Simulation summary

According to DFT-HSE06, Nb2TaSb3 (I41md, #109) has a volume of 20.8 Å³ per atom. At the GFN1-xTB (tight binding) level, CuAg7 (Fm-3m, #225) shows a volume of 18.4 Å³ per atom. According to DFT-PBEsol, ordered ZnS0.625Te0.375 (P3m1, #156) has a volume of 22.3 Å³ per atom. At the r2SCAN+rVV10 level, YPd5Si (P4/mmm) shows a volume of 16.1 Å³ per atom.